Q: What does PBE0-D3(BJ)/SMD//B3LYP-D4 with no outer waters give for the aqueous equilibrium [Au(H2O)4]³⁺ + NO3⁻ ⇌ [Au(NO3)(H2O)3]²⁺ + H2O (ligand, in any protonation state: nitrate) (remark: the same calculation in ωB97M-V/SMD missed its lab check; the method's mean absolute error on like measurements is 8.8 log units)?
A: The common logarithm of the equilibrium binding constant at 25 °C is 11.4.

Task: estimate the r2SCAN result for the vacancy–hafnium complex (V(O)–Hf(In)) in indium gallium zinc oxide [P2/m] (cation-ordered model, In site with 6 nearest-neighbour O averaging 2.19 Å, O site with 1 Ga and 3 In nearest neighbours averaging 2.15 Å, net spin moment 0 μB for charge +3 and 1 μB for charge +2) (remark: one charge is never the lowest (negative U); the pair isn't bound at some charges; from an extrapolated curve; such values missed their lab check).
Answer: lattice relaxation energy in charge state +2, starting from the relaxed structure of charge state +3 0.80 eV and S (q = +2, from the q = +3 geometry) 37

Task: estimate the optB88-vdW//r2SCAN+rVV10 result for the reaction O-H* + HfCp2Me2 → O-Hf(C5H5)Me2* + CpH (HfCp2Me2 = bis(cyclopentadienyl)dimethylhafnium) at a full inhibitor layer of aniline (bound by aniline + OH* → C6H6N* + H2O; 4.2 per nm²), less one molecule per cell, on amorphous HfO2 with 6.7 OH per nm² (1.19 nm² cell) (remark: not checked against measurements; a surface atom is drawn up, over an unknown barrier; an unconfirmed saddle; one patch of a glass that a learned potential made).
Answer: ETS − E(separated reactants) 1.51 eV, activation barrier relative to the adsorbed state 2.47 eV and shift of the transition-state energy by the inhibitor, inhibited less uninhibited surface, each at its best site 1.60 eV

Q: What does ωB97M-V/SMD//B3LYP-D4 with no outer waters give for the aqueous conversion of [TiO(C2H5NO2)(H2O)4]²⁺ (distorted octahedral, singlet, ligand bound by 1 carboxyl O, protonated at amine N) to [Ti(C2H6NO2)(OH)3(H2O)2]²⁺ (octahedral, singlet, ligand bound by 1 carboxyl O, protonated at amine N and carboxyl O) (balanced by liquid water; ligand, in any protonation state: glycinate) (remark: not checked against measurements)?
A: The standard Gibbs energy difference (products − reactants) at 25 °C is 1.0 kJ/mol.

Task: estimate the r2SCAN+rVV10 result for F-covered Al(111) at a coverage of 4.8 F atoms/nm², starting from the clean surface (in-plane supercell area: 0.83 nm2) (remark: a rebuilt layer, which a real surface needn't reach; this method missed its lab check on level shifts).
Answer: work function 4.61 eV and work function change relative to the unmodified surface 0.42 eV

Task: estimate the r2SCAN-D4//ωB97X-D3(BJ) result for the gas-phase dissociative electron attachment e⁻ + Sn(OMe)3 → Sn(OMe)2⁻ + OCH3 (remark: not checked against measurements).
Answer: thermodynamic threshold (T = 0 K) 0.47 eV

Q: What does CCSD(T)//ωB97X-D3(BJ) give for the gas-phase ion-pair dissociation e⁻ + ScCl2(SH) → ScCl(SH)⁺ + Cl⁻ + e⁻ (remark: not checked against measurements)?
A: The thermodynamic threshold (T = 0 K) is 8.65 eV.

Q: What does r2SCAN+rVV10//rev-vdW-DF2 give for SiF(a) → F(a) + Si(a) on the NbSi2(10-12) surface terminated by Si (remark: not checked against measurements)?
A: The energy of reaction with all species adsorbed separately is 0.28 eV.

Q: What does r2SCAN ΔSCF on r2SCAN+rVV10 geometries give for an N atom (in C8H26N4Zr; bonded to H, 2 C and Zr; donating an H bond to O; one of 2 alike) of reacted Zr(NMe2)4 (turned into C8H26N4Zr (with H2 from the slab, on O)) on a-SiO2 (4.1 OH/nm²) (surface coverage 0.69 nm⁻²) (remark: not checked against measurements; one small patch, and a learned potential made the glass; the surface is metastable, as it has a lower form; other products may be lower)?
A: The ΔBE(N 1s) relative to N bound to 2 C and Zr in Zr(NMe2)4(g) is 2.52 eV, the N 1s core-level shift in the initial-state approximation, referenced to N with 2 C and one Zr as bonded neighbors in gaseous Zr[N(CH3)2]4 is 2.57 eV and the final-state (screening) part of the N 1s shift (relative to N bonded to 2 C and Zr in gaseous Zr(NMe2)4) is -0.05 eV.

Task: estimate the HSE06-D3(BJ)//r2SCAN+rVV10 result for the reaction AsH3(g) + Cl* → AsH2* + HCl(g) (exchange with a surface group; the two bonds swap partners) at a surface Si atom on Cl:Si(111) surface (computational cell spanning 1.15 nm^2) (remark: not checked against measurements).
Answer: initial-state adsorption energy ΔE_ads (negative if energetically favourable) -0.20 eV, ΔE_rxn (separated reactants → separated products) 0.19 eV, reaction energy from isolated reactants to adsorbed products (before desorption) -0.01 eV and desorption energy E_des of the gaseous product 0.20 eV

Q: What does B2GP-PLYP-D3(BJ)//ωB97X-D3(BJ) give for the gas-phase dissociative ionization e⁻ + Ga(NEtMe)3 → Ga(NEtMe)2⁺ + NEtMe + 2 e⁻ (remark: not checked against measurements)?
A: The thermodynamic threshold (T = 0 K) is 8.96 eV.

Task: estimate the B2GP-PLYP-D3(BJ)//ωB97X-D3(BJ) result for the gas-phase dissociative ionization e⁻ + TeHMe → TeH⁺ + CH3 + 2 e⁻ (remark: not checked against measurements).
Answer: thermodynamic threshold (T = 0 K) 11.12 eV

Task: estimate the r2SCAN+rVV10 result for 6-atom Mn cluster on the Cu(111) surface (energetically preferred 3D or upright adsorption geometry).
Answer: minimum Mn-Mn interatomic distance in the cluster 2.52 Å, shortest adsorbate–Cu(surface) distance 2.43 Å, Q_Bader of the cluster 1.80 e, Hirshfeld-partitioned net spin moment on the supported cluster 9.7 μB and adhesion energy relative to the free cluster frozen in its supported geometry (positive = bound) 10.09 eV

Task: estimate the r2SCAN result for an O atom (neighbours In at 2.09 Å (which has 5 O), In at 2.12 Å (5 O), In at 2.12 Å (5 O); 2.35 Å from the defect) at an O vacancy (charge 0; the missing O was bonded to 3 In and 1 Ga; nearest metals In at 1.7 Å, Ga at 1.7 Å, In at 2.6 Å, In at 2.8 Å and In at 3.5 Å) in In-Ga-Zn oxide (amorphous, 3:1:1 metal atomic ratio) (remark: not checked against measurements; a learned potential made the glass; with the core hole its sign may differ).
Answer: initial-state O 1s binding energy relative to the average for oxygen in the defect-free film 0.11 eV and defect-induced initial-state shift in the O 1s binding energy of the same atom 0.51 eV

Task: estimate the PBEsol ΔSCF on r2SCAN+rVV10 geometries result for a C atom (bonded to 3 H and C; one of 2 alike) of intact adsorbed acetone on clean Rh(111) (surface coverage 1.01 nm⁻²) (remark: not checked against measurements).
Answer: core-level C 1s binding-energy shift (relative to C bonded to 3 H and C in gaseous acetone, after adding the adsorbate-free surface's work function) -1.96 eV

Task: estimate the r2SCAN+rVV10 result for Zn/Si co-doped zinc-blende AlN (4.17% Zn and 4.17% Si, as fractions of cation sites) (σ = 0, single SQS configuration, Al44Zn2Si2N48).
Answer: mean qB(Al) 2.49 e, mean qB(Si) 3.14 e, mean qB(Zn) 1.07 e and mean qB(N) -2.46 e

Q: What does CCSD(T)//ωB97X-D3(BJ) give for the gas-phase ion-pair dissociation e⁻ + MgF(NH2) → Mg(NH2)⁺ + F⁻ + e⁻ (remark: not checked against measurements)?
A: The thermodynamic threshold (T = 0 K) is 9.88 eV.

Task: estimate the optB88-vdW//rev-vdW-DF2 result for the MoO2Br2 + Al → MoO2Br + AlBr reaction with all species adsorbed on Mo(110) (remark: this method puts whole depositions too far uphill).
Answer: energy of reaction with all species adsorbed separately 0.25 eV

Task: estimate the rev-vdW-DF2//r2SCAN+rVV10 result for the reaction [C2H3O2]* + Mo(cht)(CO)3 → [C2H3O2]Mo(cht)(CO)2* + CO (Mo(cht)(CO)3 = tricarbonyl(cycloheptatriene)molybdenum) at a full inhibitor layer of acetic acid (bound by AcOH + OH* → C2H3O2* + H2O; 5.4 per nm²), less one molecule per cell, on amorphous Al2O3 with 7.2 OH per nm² (1.11 nm² cell) (remark: not checked against measurements; from a constrained structure, not a true saddle; one patch of a glass that a learned potential made; the reference layer relaxed to a lower form; the slab has a lower form).
Answer: ETS − E(separated reactants) 1.03 eV and activation barrier relative to the adsorbed state 1.77 eV

Q: What does r2SCAN on HSE06 geometries give for the phosphorus–boron complex (P(Si)–B(Si)) in β-trisilicon tetranitride [P6_3/m] (charge +1, spin 1/2, about C1 symmetry, nucleus: Si with 4 N at 1.72 to 1.77 Å, 3.25 Å from the atom with the most spin) (remark: the isotropic part lacks core polarization)?
A: The Fermi-contact hyperfine coupling a for silicon-29 is 5.60 MHz and the anisotropic part b of the silicon-29 hyperfine interaction (where A∥ = a + 2b) is -0.45 MHz.

Task: estimate the LDA on r2SCAN+rVV10 geometries result for a free-standing (-111) slab of monoclinic (P21/c) Hf0.5Zr0.5O2 with 5 cation layers (layered Hf/Zr ordering, 1 adsorbed HF per face, 44 Å² surface cell) (remark: not checked against measurements; sensitive to the arrangement of H).
Answer: size of the vacuum-level shift from one face to the other 0.08 eV

Q: What does PBE0-D3(BJ)//ωB97X-D3(BJ) give for the fragmentation of gaseous Sb(NH2)3 into Sb(NH2)2 and NH2⁻ upon electron capture (remark: not checked against measurements)?
A: The thermodynamic threshold (T = 0 K) is 2.28 eV.

Q: What does ωB97X-D3(BJ) give for gaseous TeI4⁺ (doublet, rearranged, cation of: tellurium tetraiodide)?
A: The minimum internuclear distance r_min(Te–I) is 2.588 Å.

Q: What does PBEsol on r2SCAN geometries give for Cu migration by the vacancy mechanism in NbN [P-6m2] (on N's site, paired with a vacancy of N) (remark: not checked against measurements; activation energies built on it missed their lab check)?
A: The migration energy in the (001) plane is 2.55 eV, the Em (3D), upper bound is 5.21 eV and the energy of the highest solute–vacancy exchange transition state above the lowest-energy solute–vacancy pair is 0.68 eV.

Q: What does r2SCAN give for vacancy-mediated migration of copper in titanium monocarbide [Fm-3m] (substitutional on the C site, paired with a C vacancy, chemical potentials limited by the elemental phases or spontaneous vacancy formation, competing compounds neglected) (remark: this method missed its lab check; diffusion in real samples may be far faster)?
A: The activation energy of diffusion with equilibrium vacancies, Ti-rich is 2.61 eV and the activation energy of diffusion with equilibrium vacancies, C-rich is 3.41 eV.

Q: What does RPBE on rescaled rev-vdW-DF2 geometries give for Al substituting for one W atom at a depth of 1.2 Å in Si-terminated tetragonal WSi2(112) (remark: the same calculation in rev-vdW-DF2 missed its lab check on pure metals)?
A: The Al_W defect formation energy with chemical potentials from solid Al and solid W is 2.07 eV and the energy change on moving the impurity to this site from an equivalent site 5.1 Å below the surface is -0.10 eV.

Q: What does r2SCAN give for substitutional F at the O site in a-InGaZnO with In:Ga:Zn = 1:2:1 (O site, d(Ga–O) = 1.88, 1.93, 1.98 Å in the defect-free cell, EF = E_CBM, chemical potentials from ½F2 and ½O2) (remark: a learned potential made the glass; not checked against measurements; one site in one model; in a larger cell the conduction band may take its electrons; includes a lasting rearrangement of the glass)?
A: The formation energy in charge state -1 is 1.24 eV.

Q: What does r2SCAN give for B_i at the Σ3 (112)[1-10] STGB in CsCl-type RuAl (best interstitial site found, one segregated atom per 0.87 nm² of boundary plane) (remark: not checked against measurements; the host has moments that may be an artifact)?
A: The solute segregation energy from a bulk interstitial position in RuAl (negative for binding) is -1.34 eV.

Q: What does HSE06 give for YB4 [P4/mbm] (r2SCAN structure)?
A: The ρλ along the a axis at constant λ is 43.5 ×10⁻¹⁶ Ω m², the product of bulk resistivity and electron mean free path for current along c, with constant mean free path is 20.9 ×10⁻¹⁶ Ω m² and the resistivity scaling figure of merit ρλ (constant-λ approximation, from orientation-averaged σ) is 32.0 ×10⁻¹⁶ Ω m².

Q: What does rev-vdW-DF2 give for the surface reaction CCHCH(O)CCC_ads → CCCCHO_ads + CHC_ads over Ru(10-11)?
A: The C–C separation in the transition state of the bond undergoing scission is 2.06 Å, the absolute value of the transition-state imaginary frequency, frozen slab is 560 cm⁻¹, the Bader charge on the adsorbate in the transition state (net) is -1.73 e and the ΔE_ZPE‡ for the forward reaction is -0.09 eV.

Q: What does HSE06 give for the oxygen–oxygen complex (O(i)–O(i)) in monoclinic zirconium oxide [P2_1/c] (charge +1, spin 1/2, about C1 symmetry, nucleus: O with 1 O at 1.45 Å and 3 Zr at 2.19 to 2.30 Å, part of the defect, 4.73 Å from the atom with the most spin)?
A: The principal component of A(¹⁷O) with the smallest absolute value is -0.06 MHz, the intermediate-magnitude principal value of the ¹⁷O hyperfine tensor is 0.10 MHz, the principal component of A(¹⁷O) with the largest absolute value is 0.19 MHz and the core-polarisation term of the isotropic ¹⁷O HFCC is -0.03 MHz.

Task: estimate the RPBE result for copper cluster (n = 6) on a bare TiN(111) substrate with an titanium-terminated surface (most stable configuration found, no reaction with the surface) (remark: the same calculation in r2SCAN+rVV10 missed its lab check; a larger cell may hold a lower, longer shape; the slab's magnetism may be an artefact).
Answer: per-atom dissociation energy of the supported cluster into isolated adatoms 0.17 eV, energy per atom above the bulk-metal reference -0.23 eV, average binding energy per atom of the supported cluster, free-atom reference (positive = bound) 3.27 eV, fragmentation energy into adsorbed clusters of 4 and 2 atoms 0.32 eV and fragmentation energy into adsorbed clusters of 3 and 3 atoms 0.27 eV